At the DFT-r2SCAN level, a (11-20)-oriented surface of Zr2PbC MAX phase (d_slab = 5.1 Å) shows a surface energy of 1.84 J/m².